Simulation summary

At the DFT (r2SCAN) level, Al-site Ge at the symmetric tilt grain boundary with (101) boundary plane and [010] tilt axis in θ-CuAl2 (solute swapped for an Al atom 3.5 Å from the plane of the boundary, one per 0.92 nm² of boundary area) (remark: not checked against measurements; a lower structure of the clean boundary exists) shows a solute segregation energy, referenced to a substitutional site in bulk CuAl2 (negative values favour segregation) of -0.05 eV.